Simulation summary

- (010) NbMo<sub>2</sub>Ga<sub>2</sub>B<sub>4</sub> surface [Immm, no. 71]: r2SCAN meta-GGA surface energy 1.41 J/m²
- (101) Cu<sub>2</sub>CdGe<sub>3</sub>S<sub>8</sub> surface [P-4, no. 81], different surface termination: r2SCAN meta-GGA (remark: may be polar) surface energy 0.50 J/m²
- (001) V<sub>3</sub>Ni<sub>10</sub>Ga surface [C2/m, no. 12]: r2SCAN meta-GGA surface energy 1.88 J/m²
- Ba4PtO6 [R-3c], (12-32) surface: r2SCAN meta-GGA surface energy 0.86 J/m²
- Nb3WIr2Pt6 [Pmm2], (103) surface: r2SCAN meta-GGA surface energy 2.39 J/m²
- (001) LuScAs<sub>2</sub> surface [I4<sub>1</sub>/amd, no. 141]: r2SCAN meta-GGA surface energy 0.77 J/m²
- (11-1) Ge<sub>3</sub>Te<sub>2</sub>O<sub>12</sub> surface [P2<sub>1</sub>/c, no. 14]: r2SCAN meta-GGA surface energy 1.10 J/m²
- orthorhombic Rh3ErSi2 [Imma], (1 0 1) surface plane: r2SCAN meta-GGA surface energy 1.92 J/m²
- (010) Mg<sub>10</sub>Ni<sub>3</sub>O<sub>16</sub> surface [Cm, no. 8], NM calculation: r2SCAN meta-GGA surface energy 2.20 J/m²
- LaBiAl2O6 [Cmc21], (130) surface: r2SCAN meta-GGA surface energy 1.35 J/m²
- Na<sub>2</sub>Dy<sub>8</sub>Ge<sub>6</sub>O<sub>24</sub>(O<sub>2</sub>) [P-3, no. 147], (0001) surface plane: r2SCAN meta-GGA (remark: may be polar) surface energy 0.84 J/m²
- (221) Si<sub>3</sub>O<sub>3</sub>N<sub>2</sub> surface [Cmc2<sub>1</sub>, no. 36]: r2SCAN meta-GGA (remark: may be polar) surface energy 2.41 J/m²
- (101) NiScGa<sub>15</sub>Sn<sub>7</sub>O<sub>40</sub> surface [Pm, no. 6], NM calculation: r2SCAN meta-GGA surface energy 1.12 J/m²
- (311) Li<sub>5</sub>RhPd<sub>4</sub>In<sub>6</sub> surface [F-43m, no. 216]: r²SCAN+rVV10 surface energy 1.13 J/m²
- ThHfN2 [R-3m], (10-11) surface: r2SCAN meta-GGA surface energy 1.94 J/m²
- C14 Laves phase KAu2 [P63/mmc], (0001) surface: r2SCAN meta-GGA surface energy 0.40 J/m²
- (111) Mo<sub>2</sub>RuB<sub>2</sub> surface [P4/mbm, no. 127]: r2SCAN meta-GGA surface energy 2.90 J/m²
- (110) Eu<sub>3</sub>GaO surface [I4/mcm, no. 140]: r2SCAN meta-GGA surface energy 0.74 J/m²
- (110) In<sub>2</sub>AsP surface [I-42d, no. 122]: r²SCAN+rVV10 surface energy 0.76 J/m²
- Ca2CuSi3 [P6/mmm], (11-21) surface: r2SCAN meta-GGA surface energy 1.14 J/m²
- (0001) Ca<sub>2</sub>BeZn<sub>3</sub>P<sub>4</sub> surface [P-3m1, no. 164]: r2SCAN meta-GGA surface energy 0.57 J/m²
- (001) In<sub>3</sub>AsTe<sub>3</sub> surface [Cm, no. 8]: r²SCAN+rVV10 (remark: may be polar) surface energy 0.50 J/m²
- (111) HoNiGe<sub>3</sub> surface [Cmmm, no. 65], NM calculation: r2SCAN meta-GGA surface energy 1.20 J/m²
- (102) SrZn<sub>2</sub>Si<sub>2</sub> surface [I4/mmm, no. 139]: r2SCAN meta-GGA surface energy 0.87 J/m²